* orthorhombic intermetallic Y6RhAg5(100) surface in No. 65: DFT (r2SCAN) specific surface energy 1.04 J m-2
* hexagonal niobium tin carbide Nb4SnC3 in No. 194: DFT (r2SCAN) shear modulus μ 112 GPa, Young's modulus of elasticity 288 GPa
* BiScSe3 in P21/m, (001) surface: DFT (r2SCAN) specific surface energy 0.27 J m-2
* orthorhombic intermetallic Ca3Au2Bi2(021) surface in No. 65: r2SCAN+rVV10 specific surface energy 0.78 J m-2
* LaFeTeO6 in P-31c, (10-12) surface: r2SCAN+U ionization energy 6.12 eV
* cubic intermetallic Zr6PtSn(211) surface in No. 200: DFT (r2SCAN) specific surface energy 1.68 J m-2
* Tl2PbW2O8 in R-3m: r2SCAN+rVV10 cell volume per atom 17.3 A^3/atom
* trigonal calcium silver tin telluride Ca7Ag16SnTe16 in No. 164: HSEsol formation enthalpy -0.75 eV/atom
* monoclinic Bi2Si2O7 in No. 12: HSE06, on the structure from r2SCAN, of the electrons alone, at long wavelengths index of refraction calculated with HSE06 1.953, Δn (HSE06) 0.139
* rhombohedral LuMg2SbO6 in No. 146: DFT (r2SCAN) mass density 6.38 g cm⁻³, energy relative to the most stable decomposition products 17 meV per atom, cohesive energy 5.45 eV/atom
* KGaH4P4O14 in P-1: r2SCAN+rVV10 mass density 2.89 g cm⁻³, energy relative to the most stable decomposition products -16 meV per atom, cohesive energy 4.90 eV/atom
* hexagonal intermetallic Hf5NiSn3(11-20) surface in No. 193, NSP calculation: DFT-PBEsol electron work function 4.22 eV
* CuHgAuSnTe3S in Cm: r2SCAN+rVV10 cell volume per atom 28.7 A^3/atom
* monoclinic rhodium zirconium telluride RhZr32Te31 in No. 8, NSP calculation: DFT (r2SCAN) cell volume per atom 24.6 A^3/atom
* rhombohedral Sr3Sb2Te2S4 in No. 166: DFT (r2SCAN) mass density 4.57 g cm⁻³, energy relative to the most stable decomposition products 37 meV per atom, cohesive energy 3.84 eV/atom
* orthorhombic intermetallic NbPt3(100) surface in No. 59: r2SCAN+rVV10 specific surface energy 2.33 J m-2